Relaxed structures from a DFT study of interstitial Mo inside the layer in free-standing monolayer MoSi2N4

They can include metastable forms and reference structures, such as a clean host or a free molecule. Learned potentials proposed many of the starting structures, and made any amorphous part.

A slab (Mo37N144Si72, charge -2, net moment 2 μB), relaxed in r2SCAN+rVV10:
253
Lattice="17.3378 0 0 -8.6689 15.015 0 0 0 23" pbc="T T F"
N 1.49 0.861 7.883
N 15.848 0.861 7.884
N 0 3.39 7.899
N -5.734 13.321 7.899
N 5.734 13.321 7.899
N 8.669 13.295 7.883
N 4.347 0.831 8.016
N 7.227 0.834 8.022
N 10.111 0.834 8.022
N 12.991 0.831 8.016
N 2.893 3.35 8.016
N 5.779 3.337 8.024
N 8.669 3.337 8.019
N 11.559 3.337 8.024
N 14.445 3.35 8.016
N 4.336 5.842 8.022
N 7.224 5.839 8.02
N 10.114 5.839 8.019
N 13.002 5.842 8.021
N -1.447 5.856 8.012
N 1.447 5.856 8.012
N -2.888 8.343 8.017
N 0 8.347 8.013
N 2.888 8.343 8.017
N 5.778 8.34 8.022
N 8.669 8.342 8.024
N 11.56 8.34 8.022
N -4.321 10.834 8.012
N -1.44 10.842 8.014
N 1.44 10.842 8.014
N 4.321 10.834 8.012
N 7.215 10.835 8.016
N 10.123 10.835 8.016
N -2.874 13.34 8.012
N 0 13.346 8.017
N 2.874 13.34 8.012
Si 0 1.689 8.369
Si -7.207 14.171 8.37
Si 7.207 14.171 8.37
Si 2.9 1.675 8.506
Si 5.782 1.667 8.534
Si 8.669 1.669 8.531
Si 11.556 1.667 8.534
Si 14.438 1.675 8.506
Si -1.437 4.183 8.504
Si 1.438 4.182 8.504
Si 4.334 4.175 8.534
Si 7.224 4.171 8.529
Si 10.114 4.171 8.529
Si 13.004 4.175 8.533
Si -2.89 6.678 8.529
Si 0 6.682 8.524
Si 2.89 6.678 8.529
Si 5.78 6.674 8.531
Si 8.669 6.674 8.53
Si 11.558 6.674 8.531
Si -4.331 9.174 8.529
Si -1.444 9.177 8.526
Si 1.444 9.177 8.526
Si 4.331 9.174 8.529
Si 7.221 9.175 8.534
Si 10.117 9.175 8.534
Si -5.766 11.68 8.504
Si -2.883 11.675 8.524
Si 0 11.677 8.526
Si 2.883 11.675 8.524
Si 5.766 11.679 8.504
Si 8.669 11.667 8.506
Si -4.328 14.169 8.504
Si -1.441 14.18 8.529
Si 1.442 14.18 8.529
Si 4.329 14.169 8.504
N 0 1.91 10.096
N -7.015 14.061 10.096
N 7.015 14.06 10.096
N 2.887 1.667 10.248
N 14.452 1.667 10.248
N -1.445 4.202 10.243
N 1.445 4.202 10.243
N -5.753 11.663 10.243
N 5.753 11.663 10.243
N 8.669 11.682 10.248
N -4.307 14.166 10.243
N 4.308 14.166 10.243
N 5.778 1.667 10.261
N 8.669 1.669 10.258
N 11.56 1.667 10.261
N 4.333 4.171 10.261
N 7.226 4.172 10.257
N 10.112 4.172 10.257
N 13.005 4.171 10.261
N -2.892 6.681 10.257
N 0 6.685 10.254
N 2.893 6.681 10.257
N 5.78 6.674 10.259
N 8.669 6.672 10.258
N 11.558 6.674 10.258
N -4.33 9.17 10.257
N -1.441 9.178 10.254
N 1.442 9.178 10.254
N 4.33 9.17 10.257
N 7.224 9.178 10.261
N 10.114 9.178 10.261
N -2.88 11.673 10.254
N 0 11.675 10.254
N 2.88 11.673 10.254
N -1.437 14.18 10.257
N 1.437 14.18 10.257
Mo 0 0.001 10.46
Mo 8.669 0.001 11.5
Mo -1.456 2.548 11.5
Mo 1.456 2.548 11.5
Mo 4.327 2.499 11.5
Mo 7.223 2.504 11.5
Mo 10.115 2.504 11.5
Mo 13.011 2.499 11.5
Mo -2.886 5.017 11.5
Mo 0 5.026 11.5
Mo 2.886 5.017 11.5
Mo 5.779 5.004 11.5
Mo 8.669 5.005 11.5
Mo 11.559 5.004 11.5
Mo -4.335 7.508 11.5
Mo -1.445 7.514 11.5
Mo 1.445 7.514 11.5
Mo 4.335 7.508 11.5
Mo 7.225 7.509 11.5
Mo 10.113 7.509 11.5
Mo -5.767 10.008 11.5
Mo -2.884 10.007 11.5
Mo 0 10.01 11.5
Mo 2.884 10.007 11.5
Mo 5.767 10.008 11.5
Mo 8.669 10.019 11.5
Mo -7.191 12.481 11.5
Mo -4.317 12.503 11.5
Mo -1.439 12.51 11.5
Mo 1.439 12.51 11.5
Mo 4.317 12.503 11.5
Mo 7.191 12.481 11.5
Mo -5.735 15.003 11.5
Mo -2.882 15.006 11.5
Mo 2.882 15.006 11.5
Mo 5.735 15.003 11.5
Mo 0 0.001 12.541
N 5.778 1.668 12.739
N 8.669 1.669 12.742
N 11.56 1.668 12.739
N 4.333 4.171 12.739
N 7.226 4.172 12.743
N 10.112 4.172 12.742
N 13.005 4.171 12.739
N -2.892 6.681 12.743
N 0 6.685 12.746
N 2.893 6.681 12.743
N 5.78 6.674 12.742
N 8.669 6.672 12.743
N 11.558 6.674 12.742
N -4.33 9.17 12.743
N -1.441 9.178 12.746
N 1.441 9.178 12.746
N 4.33 9.17 12.743
N 7.224 9.178 12.739
N 10.114 9.178 12.739
N -2.88 11.673 12.746
N 0 11.675 12.746
N 2.88 11.673 12.746
N -1.437 14.18 12.743
N 1.437 14.18 12.743
N 2.887 1.667 12.753
N 14.451 1.667 12.752
N -1.445 4.202 12.757
N 1.445 4.202 12.757
N -5.753 11.663 12.757
N 5.753 11.663 12.758
N 8.669 11.682 12.753
N -4.307 14.166 12.757
N 4.308 14.166 12.757
N 0 1.91 12.904
N -7.015 14.061 12.904
N 7.015 14.06 12.905
Si 2.9 1.675 14.495
Si 5.782 1.667 14.467
Si 8.669 1.669 14.469
Si 11.556 1.667 14.466
Si 14.438 1.675 14.495
Si -1.438 4.183 14.496
Si 1.438 4.183 14.496
Si 4.334 4.175 14.467
Si 7.224 4.171 14.471
Si 10.114 4.171 14.47
Si 13.004 4.175 14.466
Si -2.89 6.678 14.471
Si 0 6.682 14.476
Si 2.89 6.678 14.471
Si 5.78 6.674 14.469
Si 8.669 6.674 14.47
Si 11.558 6.674 14.469
Si -4.331 9.174 14.471
Si -1.444 9.177 14.474
Si 1.444 9.177 14.475
Si 4.331 9.174 14.472
Si 7.221 9.175 14.467
Si 10.117 9.175 14.466
Si -5.766 11.679 14.496
Si -2.883 11.675 14.476
Si 0 11.677 14.474
Si 2.883 11.675 14.476
Si 5.766 11.679 14.497
Si 8.669 11.667 14.495
Si -4.328 14.169 14.496
Si -1.441 14.18 14.471
Si 1.441 14.18 14.471
Si 4.328 14.169 14.496
Si 0 1.689 14.631
Si -7.207 14.171 14.631
Si 7.207 14.171 14.631
N 4.347 0.831 14.984
N 7.227 0.834 14.979
N 10.111 0.834 14.978
N 12.991 0.831 14.984
N 2.893 3.35 14.984
N 5.779 3.337 14.976
N 8.669 3.337 14.98
N 11.559 3.337 14.976
N 14.445 3.35 14.984
N 4.336 5.842 14.979
N 7.224 5.839 14.98
N 10.114 5.839 14.98
N 13.002 5.842 14.978
N -1.447 5.857 14.988
N 1.447 5.857 14.988
N -2.888 8.343 14.983
N 0 8.347 14.987
N 2.888 8.343 14.983
N 5.778 8.34 14.979
N 8.669 8.342 14.976
N 11.56 8.34 14.978
N -4.321 10.834 14.988
N -1.44 10.842 14.987
N 1.44 10.842 14.987
N 4.321 10.834 14.988
N 7.215 10.835 14.985
N 10.123 10.835 14.984
N -2.874 13.341 14.988
N 0 13.346 14.983
N 2.874 13.34 14.988
N 1.489 0.861 15.117
N 15.848 0.86 15.117
N 0 3.39 15.102
N -5.734 13.321 15.102
N 5.733 13.321 15.102
N 8.669 13.295 15.117

A slab (Mo37N144Si72, charge -2), relaxed in HSE06:
253
Lattice="17.2989 0 0 -8.6494 14.9813 0 0 0 23" pbc="T T F"
N 1.515 0.875 7.846
N 15.784 0.876 7.846
N 8.65 13.231 7.845
N 0 3.363 7.919
N -5.739 13.301 7.92
N 5.739 13.301 7.92
N 4.344 0.83 8.029
N 7.212 0.833 8.034
N 10.087 0.833 8.034
N 12.954 0.83 8.028
N 2.891 3.349 8.028
N 5.767 3.33 8.037
N 8.649 3.33 8.032
N 11.532 3.33 8.037
N 14.408 3.349 8.028
N -1.442 5.839 8.025
N 1.442 5.839 8.025
N 4.326 5.831 8.033
N 7.208 5.826 8.032
N 10.091 5.827 8.032
N 12.972 5.831 8.033
N -2.882 8.324 8.029
N 0 8.328 8.025
N 2.882 8.324 8.029
N 5.764 8.32 8.033
N 8.649 8.322 8.037
N 11.535 8.32 8.033
N -4.315 10.814 8.025
N -1.438 10.819 8.026
N 1.438 10.819 8.025
N 4.315 10.814 8.025
N 7.195 10.804 8.029
N 10.104 10.804 8.029
N -2.873 13.312 8.026
N 0 13.316 8.03
N 2.873 13.312 8.025
Si 0 1.629 8.385
Si -7.241 14.168 8.387
Si 7.242 14.169 8.387
Si 2.894 1.672 8.503
Si 5.769 1.662 8.545
Si 8.649 1.664 8.541
Si 11.53 1.662 8.545
Si 14.404 1.672 8.502
Si -1.427 4.161 8.513
Si 1.427 4.161 8.513
Si 4.323 4.166 8.545
Si 7.207 4.162 8.54
Si 10.092 4.162 8.54
Si 12.976 4.167 8.545
Si -2.881 6.66 8.538
Si 0 6.663 8.534
Si 2.881 6.66 8.538
Si 5.765 6.659 8.541
Si 8.649 6.66 8.54
Si 11.533 6.659 8.541
Si -4.323 9.157 8.538
Si -1.441 9.157 8.535
Si 1.441 9.157 8.535
Si 4.323 9.157 8.538
Si 7.203 9.155 8.545
Si 10.096 9.155 8.545
Si 8.649 11.639 8.502
Si -5.761 11.666 8.514
Si -2.88 11.651 8.534
Si 0 11.652 8.535
Si 2.88 11.651 8.534
Si 5.761 11.666 8.513
Si -4.334 14.138 8.514
Si -1.442 14.147 8.539
Si 1.442 14.147 8.539
Si 4.334 14.138 8.513
N 0 1.906 10.111
N -7 14.03 10.112
N 7 14.029 10.112
N 2.881 1.664 10.257
N 5.769 1.664 10.274
N 8.649 1.667 10.271
N 11.53 1.664 10.274
N 14.418 1.664 10.256
N -1.444 4.193 10.256
N 1.444 4.193 10.257
N 4.324 4.165 10.274
N 7.208 4.162 10.27
N 10.091 4.162 10.27
N 12.974 4.165 10.273
N -2.884 6.666 10.268
N 0 6.673 10.266
N 2.884 6.666 10.269
N 5.768 6.658 10.27
N 8.649 6.658 10.27
N 11.531 6.658 10.27
N -4.319 9.152 10.269
N -1.439 9.157 10.266
N 1.439 9.157 10.266
N 4.319 9.152 10.269
N 7.205 9.154 10.274
N 10.094 9.154 10.274
N -5.741 11.636 10.257
N -2.871 11.646 10.266
N 2.871 11.646 10.266
N 5.741 11.635 10.257
N 0 11.65 10.266
N 8.649 11.655 10.257
N -4.297 14.136 10.257
N -1.435 14.147 10.269
N 1.435 14.147 10.269
N 4.297 14.136 10.257
Mo 0 0.002 10.453
Mo 8.649 0 11.501
Mo -1.452 2.543 11.5
Mo 1.452 2.543 11.5
Mo 4.319 2.494 11.5
Mo 7.207 2.498 11.5
Mo 10.092 2.498 11.5
Mo 12.98 2.494 11.5
Mo -2.88 5.007 11.5
Mo 0 5.015 11.5
Mo 2.88 5.007 11.5
Mo 5.766 4.994 11.5
Mo 8.649 4.994 11.5
Mo 11.533 4.994 11.5
Mo -4.324 7.492 11.5
Mo -1.441 7.499 11.5
Mo 1.441 7.498 11.5
Mo 4.324 7.492 11.5
Mo 7.208 7.491 11.5
Mo 10.09 7.491 11.5
Mo -5.754 9.985 11.5
Mo -2.877 9.985 11.5
Mo 0 9.988 11.5
Mo 2.877 9.985 11.5
Mo 5.754 9.985 11.5
Mo 8.649 9.994 11.5
Mo -7.174 12.453 11.5
Mo -4.307 12.475 11.5
Mo -1.436 12.481 11.501
Mo 1.436 12.481 11.5
Mo 4.308 12.475 11.5
Mo 7.174 12.453 11.5
Mo -5.722 14.968 11.5
Mo -2.874 14.973 11.501
Mo 2.874 14.973 11.5
Mo 5.722 14.968 11.5
Mo 0 0.002 12.547
N 2.881 1.664 12.743
N 5.769 1.664 12.727
N 8.649 1.667 12.73
N 11.53 1.664 12.726
N 14.419 1.664 12.743
N -1.444 4.193 12.743
N 1.444 4.193 12.743
N 4.324 4.165 12.726
N 7.208 4.162 12.731
N 10.091 4.162 12.73
N 12.974 4.165 12.726
N -2.884 6.666 12.731
N 0 6.673 12.734
N 2.884 6.666 12.732
N 5.768 6.658 12.73
N 8.649 6.658 12.731
N 11.531 6.658 12.73
N -4.319 9.152 12.732
N -1.439 9.157 12.734
N 1.439 9.157 12.734
N 4.319 9.152 12.732
N 7.205 9.154 12.726
N 10.094 9.154 12.726
N -5.741 11.635 12.744
N -2.871 11.646 12.735
N 2.871 11.646 12.735
N 5.741 11.635 12.743
N 0 11.65 12.735
N 8.649 11.655 12.744
N -4.297 14.136 12.744
N -1.435 14.147 12.732
N 1.435 14.147 12.732
N 4.297 14.136 12.743
N 0 1.906 12.889
N -7 14.03 12.889
N 7 14.03 12.888
Si 2.895 1.672 14.498
Si 5.769 1.662 14.456
Si 8.649 1.664 14.46
Si 11.53 1.662 14.455
Si 14.404 1.672 14.497
Si -1.427 4.161 14.486
Si 1.427 4.161 14.487
Si 4.323 4.166 14.455
Si 7.207 4.162 14.46
Si 10.092 4.162 14.46
Si 12.976 4.166 14.455
Si -2.881 6.66 14.462
Si 0 6.663 14.466
Si 2.881 6.66 14.462
Si 5.766 6.659 14.459
Si 8.649 6.66 14.46
Si 11.533 6.659 14.459
Si -4.323 9.158 14.462
Si -1.441 9.157 14.465
Si 1.441 9.157 14.465
Si 4.323 9.157 14.462
Si 7.203 9.155 14.455
Si 10.096 9.155 14.455
Si 8.649 11.639 14.498
Si -5.76 11.666 14.487
Si -2.88 11.651 14.467
Si 0 11.652 14.466
Si 2.88 11.651 14.467
Si 5.761 11.666 14.487
Si -4.334 14.138 14.487
Si -1.442 14.147 14.463
Si 1.442 14.147 14.462
Si 4.334 14.138 14.487
Si 0 1.63 14.614
Si -7.241 14.168 14.613
Si 7.241 14.168 14.613
N 4.345 0.83 14.972
N 7.212 0.833 14.967
N 10.087 0.833 14.967
N 12.955 0.83 14.972
N 2.891 3.349 14.972
N 5.767 3.33 14.964
N 8.649 3.33 14.968
N 11.532 3.33 14.963
N 14.408 3.349 14.971
N -1.442 5.839 14.975
N 1.442 5.839 14.975
N 4.326 5.831 14.967
N 7.208 5.826 14.968
N 10.091 5.826 14.968
N 12.973 5.831 14.966
N -2.882 8.324 14.971
N 0 8.328 14.975
N 2.882 8.324 14.971
N 5.764 8.32 14.967
N 8.65 8.322 14.963
N 11.535 8.32 14.967
N -4.315 10.814 14.975
N -1.438 10.818 14.975
N 1.438 10.818 14.975
N 4.315 10.814 14.975
N 7.195 10.804 14.972
N 10.104 10.804 14.972
N -2.873 13.312 14.976
N 0 13.316 14.971
N 2.873 13.312 14.975
N 0 3.363 15.08
N -5.739 13.301 15.08
N 5.739 13.301 15.08
N 1.515 0.876 15.153
N 15.785 0.875 15.153
N 8.649 13.231 15.155

A slab (Mo37N144Si72, net moment 6 μB), relaxed in r2SCAN+rVV10:
253
Lattice="17.3378 0 0 -8.6689 15.015 0 0 0 23" pbc="T T F"
N 1.445 0.834 6.59
N 4.335 0.834 6.591
N 7.224 0.834 6.591
N 10.114 0.834 6.591
N 13.003 0.834 6.591
N 15.893 0.834 6.591
N 0 3.337 6.591
N 2.89 3.337 6.591
N 5.779 3.337 6.591
N 8.669 3.337 6.591
N 11.559 3.337 6.591
N 14.448 3.337 6.591
N -1.445 5.839 6.591
N 1.445 5.839 6.591
N 4.335 5.839 6.591
N 7.224 5.839 6.591
N 10.114 5.839 6.591
N 13.003 5.839 6.591
N -2.89 8.342 6.591
N 0 8.342 6.591
N 2.89 8.342 6.591
N 5.779 8.342 6.591
N 8.669 8.342 6.591
N 11.559 8.342 6.591
N -4.334 10.844 6.591
N -1.445 10.844 6.591
N 1.445 10.844 6.591
N 4.334 10.844 6.591
N 7.224 10.844 6.591
N 10.114 10.844 6.591
N -5.779 13.347 6.591
N -2.889 13.347 6.591
N 0 13.347 6.591
N 2.89 13.347 6.591
N 5.779 13.347 6.591
N 8.669 13.347 6.591
Si 0 1.669 7.086
Si 2.89 1.669 7.086
Si 5.779 1.669 7.086
Si 8.669 1.669 7.087
Si 11.559 1.669 7.087
Si 14.448 1.669 7.086
Si -1.445 4.171 7.086
Si 1.445 4.171 7.086
Si 4.335 4.171 7.086
Si 7.224 4.171 7.087
Si 10.114 4.171 7.087
Si 13.003 4.171 7.087
Si -2.89 6.674 7.087
Si 0 6.674 7.087
Si 2.89 6.674 7.087
Si 5.779 6.674 7.087
Si 8.669 6.673 7.087
Si 11.559 6.673 7.087
Si -4.334 9.176 7.087
Si -1.445 9.176 7.087
Si 1.445 9.176 7.087
Si 4.335 9.176 7.087
Si 7.224 9.176 7.087
Si 10.114 9.176 7.087
Si -5.779 11.678 7.086
Si -2.89 11.678 7.087
Si 0 11.678 7.087
Si 2.89 11.678 7.087
Si 5.779 11.678 7.087
Si 8.669 11.678 7.086
Si -7.224 14.181 7.086
Si -4.334 14.181 7.086
Si -1.445 14.181 7.087
Si 1.445 14.181 7.087
Si 4.334 14.181 7.087
Si 7.224 14.181 7.086
N 0 1.669 8.82
N 2.89 1.669 8.82
N 5.779 1.669 8.821
N 8.669 1.669 8.821
N 11.559 1.669 8.821
N 14.448 1.669 8.821
N -1.445 4.171 8.821
N 1.445 4.171 8.821
N 4.335 4.171 8.821
N 7.224 4.171 8.821
N 10.114 4.171 8.821
N 13.003 4.171 8.821
N -2.89 6.674 8.821
N 0 6.673 8.821
N 2.89 6.673 8.821
N 5.779 6.674 8.821
N 8.669 6.673 8.821
N 11.559 6.673 8.821
N -4.334 9.176 8.821
N -1.445 9.176 8.821
N 1.445 9.176 8.821
N 4.335 9.176 8.821
N 7.224 9.176 8.821
N 10.114 9.176 8.821
N -5.779 11.678 8.821
N -2.89 11.678 8.821
N 0 11.678 8.821
N 2.89 11.678 8.821
N 5.779 11.678 8.821
N 8.669 11.678 8.821
N -7.224 14.181 8.82
N -4.334 14.181 8.821
N -1.445 14.181 8.821
N 1.445 14.181 8.821
N 4.334 14.181 8.821
N 7.224 14.181 8.821
Mo 0 0 10.065
Mo 2.89 0 10.064
Mo 5.779 0 10.065
Mo 8.669 0 10.065
Mo 11.559 0 10.065
Mo 14.448 0 10.065
Mo -1.445 2.503 10.065
Mo 1.445 2.503 10.064
Mo 4.335 2.503 10.065
Mo 7.224 2.503 10.065
Mo 10.114 2.503 10.065
Mo 13.003 2.503 10.065
Mo -2.89 5.005 10.065
Mo 0 5.005 10.065
Mo 2.89 5.005 10.065
Mo 5.779 5.005 10.065
Mo 8.669 5.005 10.065
Mo 11.559 5.005 10.065
Mo -4.334 7.508 10.065
Mo -1.445 7.508 10.065
Mo 1.445 7.508 10.065
Mo 4.335 7.508 10.065
Mo 7.224 7.508 10.065
Mo 10.114 7.508 10.065
Mo -5.779 10.01 10.065
Mo -2.89 10.01 10.065
Mo 0 10.01 10.065
Mo 2.89 10.01 10.065
Mo 5.779 10.01 10.065
Mo 8.669 10.01 10.065
Mo -7.224 12.512 10.065
Mo -4.334 12.513 10.065
Mo -1.445 12.513 10.065
Mo 1.445 12.513 10.065
Mo 4.335 12.513 10.065
Mo 7.224 12.513 10.065
N 0.001 1.668 11.309
N 2.888 1.668 11.309
N 5.779 1.669 11.31
N 8.669 1.669 11.31
N 11.559 1.669 11.31
N 14.448 1.669 11.31
N -1.445 4.171 11.31
N 1.445 4.171 11.309
N 4.335 4.171 11.31
N 7.224 4.171 11.31
N 10.114 4.171 11.31
N 13.003 4.171 11.31
N -2.89 6.674 11.31
N 0 6.673 11.31
N 2.89 6.673 11.31
N 5.779 6.674 11.31
N 8.669 6.673 11.31
N 11.559 6.673 11.31
N -4.334 9.176 11.31
N -1.445 9.176 11.31
N 1.445 9.176 11.31
N 4.335 9.176 11.31
N 7.224 9.176 11.31
N 10.114 9.176 11.31
N -5.779 11.678 11.31
N -2.89 11.679 11.31
N 0 11.678 11.31
N 2.89 11.678 11.31
N 5.779 11.679 11.31
N 8.669 11.678 11.31
N -7.224 14.183 11.309
N -4.335 14.181 11.309
N -1.445 14.181 11.31
N 1.445 14.181 11.31
N 4.335 14.181 11.31
N 7.224 14.181 11.309
Si -0.006 1.672 13.041
Si 2.896 1.672 13.041
Si 5.781 1.669 13.044
Si 8.669 1.669 13.044
Si 11.558 1.669 13.044
Si 14.446 1.669 13.044
Si -1.446 4.172 13.044
Si 1.445 4.172 13.043
Si 4.336 4.172 13.044
Si 7.225 4.171 13.044
Si 10.114 4.171 13.044
Si 13.003 4.171 13.044
Si -2.89 6.674 13.044
Si 0 6.674 13.044
Si 2.89 6.674 13.044
Si 5.78 6.674 13.044
Si 8.669 6.673 13.044
Si 11.559 6.673 13.044
Si -4.334 9.176 13.044
Si -1.445 9.176 13.044
Si 1.445 9.176 13.044
Si 4.334 9.176 13.044
Si 7.224 9.176 13.044
Si 10.114 9.175 13.044
Si -5.779 11.677 13.045
Si -2.889 11.678 13.044
Si 0 11.678 13.044
Si 2.89 11.678 13.044
Si 5.779 11.678 13.044
Si 8.668 11.677 13.045
Si -7.224 14.174 13.041
Si -4.333 14.18 13.044
Si -1.444 14.181 13.044
Si 1.445 14.181 13.044
Si 4.334 14.181 13.044
Si 7.223 14.18 13.044
N 1.445 0.834 13.541
N 4.335 0.834 13.539
N 7.225 0.834 13.54
N 10.114 0.834 13.54
N 13.003 0.834 13.54
N 15.892 0.834 13.539
N 0 3.338 13.539
N 2.89 3.338 13.539
N 5.78 3.337 13.54
N 8.669 3.337 13.54
N 11.558 3.337 13.54
N 14.448 3.337 13.54
N -1.445 5.84 13.54
N 1.445 5.84 13.54
N 4.335 5.84 13.54
N 7.224 5.839 13.54
N 10.114 5.839 13.54
N 13.003 5.839 13.54
N -2.889 8.342 13.54
N 0 8.342 13.54
N 2.89 8.342 13.54
N 5.779 8.342 13.54
N 8.669 8.342 13.54
N 11.559 8.342 13.54
N -4.334 10.844 13.54
N -1.445 10.844 13.54
N 1.445 10.844 13.54
N 4.334 10.844 13.54
N 7.224 10.844 13.54
N 10.114 10.844 13.54
N -5.779 13.346 13.539
N -2.889 13.347 13.54
N 0 13.347 13.54
N 2.89 13.347 13.54
N 5.779 13.347 13.54
N 8.669 13.346 13.539
Mo 1.445 0.885 16.41
